1. interstitial H in amorphous Sn-Zn-O with an Sn/Zn atomic ratio of 1/1, q = -1, H–Zn = 1.60 and 1.69 Å, nearest O at 2.59 Å from H: r²SCAN (remark: a learned potential made the glass; this method's wavenumbers just missed their lab check) highest harmonic wavenumber of H 1752 cm-1, Bader charge of H -0.41 e
2. interstitial H in amorphous Ga-Sn-O with an Ga/Sn atomic ratio of 1/1, charge -1, H coordinated by Sn at 1.67 Å and Ga at 1.72 Å, nearest-neighbour O of H at 2.23 Å: r²SCAN (remark: a learned potential made the glass; this method's wavenumbers just missed their lab check) highest harmonic wavenumber of H 2306 cm-1, Bader charge of H -0.40 e
3. single H trapped at an O vacancy in amorphous In–Mg–O with an In:Mg cation ratio of 5:1, charge -1, with H bonded to In at 1.83 Å, Mg at 2.22 Å, In at 2.44 Å, and 2.39 Å from the nearest O: r²SCAN (remark: a learned potential made the glass; this method's wavenumbers just missed their lab check) highest harmonic wavenumber of H 1517 cm-1, Bader charge of H -0.52 e
4. H interstitial in 1:2:4 (Al:Sn:Zn) amorphous Al-Sn-Zn oxide, q = -1, H–Zn = 1.60 and 1.71 Å, nearest O at 2.28 Å from H: r²SCAN (remark: a learned potential made the glass; this method's wavenumbers just missed their lab check) highest harmonic wavenumber of H 1741 cm-1, Bader charge of H -0.41 e
5. an O vacancy holding one H in amorphous In-Sn oxide (In:Sn = 1:1), charge -1, with H bonded to Sn at 1.81 Å, In at 2.29 Å, and 2.59 Å from the nearest O: r²SCAN (remark: a learned potential made the glass; this method's wavenumbers just missed their lab check) highest harmonic wavenumber of H 1419 cm-1, Bader charge of H -0.43 e
6. interstitial H in amorphous In-Sb oxide (In:Sb = 5:1), charge -1, with H bonded to In at 1.76 Å, In at 2.01 Å, and 2.49 Å from the nearest O: r²SCAN (remark: a learned potential made the glass; this method's wavenumbers just missed their lab check) highest harmonic wavenumber of H 1731 cm-1, Bader charge of H -0.40 e
7. single H trapped at an O vacancy in amorphous In–Ge–O with an In:Ge cation ratio of 5:1, q = +1, H–In = 1.94 and 1.98 Å, nearest O at 2.58 Å from H: r²SCAN (remark: a learned potential made the glass; this method's wavenumbers just missed their lab check) highest harmonic wavenumber of H 1321 cm-1, Bader charge of H -0.44 e
8. an O vacancy holding one H in amorphous In-Si-Zn oxide (In:Si:Zn = 3:1:2), charge -1, with H bonded to Zn at 1.55 Å, Zn at 1.98 Å, and 2.59 Å from the nearest O: r²SCAN (remark: a learned potential made the glass; this method's wavenumbers just missed their lab check) highest harmonic wavenumber of H 1793 cm-1, Bader charge of H -0.40 e
9. H interstitial in 1:1:1 (In:Sn:Zn) amorphous In-Sn-Zn oxide, charge -1, H coordinated by Sn at 1.78 Å and In at 2.18 Å, nearest-neighbour O of H at 2.33 Å: r²SCAN (remark: a learned potential made the glass; this method's wavenumbers just missed their lab check) highest harmonic wavenumber of H 1734 cm-1, Bader charge of H -0.46 e